Within DD-r²SCANH with spin-orbit coupling, RbTl2Cr3O12 in C2/m is found to have a calculated band gap of 4.0 eV. ZnCuBa₃Sb₃ in R3 was studied in HSE06, where its calculated least direct gap equals 1.19 eV. hafnon (hafnium silicate) was studied in HSE06, where its calculated least direct gap equals 7.61 eV, its density equals 6.94 g/cm³ and its energy above competing phases equals -22 meV/atom. In the lab, HfSiO4 (I41/amd) shows a density of 7 g/cm³ (tetragonal, 298 K). Within r2SCAN, Mg₄Ca₃Si₄ in Immm is found to have a formation energy of -0.4 eV/atom. Within PBEsol, Ni₂CaGe₂ in I4/mmm is found to have a formation energy of -0.6 eV/atom. MoMgBa₂O₆ in Fm3̄m was studied in HSE06, where its net magnetic moment equals 0.0 μB/atom. RbBa2Si2Cl in Cmmm (wavelength: 633, thickness: 10) was studied in PBEsol, for the best-conducting or the mean polarisation, where its photon energy at which transitions between bands give an ε2 of 1 for the best-conducting or the mean polarisation equals 0.42 eV. Rb3TaO4 in Cm was studied in r2SCAN, where its electronic permittivity equals 2.49, its lowest optical vibration at Γ equals -71 cm⁻¹ and its highest vibration at Γ, with the longitudinal shift equals 850 cm⁻¹.